Calculated properties

At the r²SCAN+rVV10 level, a surface O atom (bonded to 3 Zr; 2.3 Å below the surface's top heavy atom; one of 6 alike) of hydroxylated monoclinic ZrO2(-111), with 2.3 terminal OH, 2.3 bridging OH and 2.3 H2O per nm² shows a shortest O–Zr bond of 2.06 Å and a longest O–Zr bond length of 2.16 Å.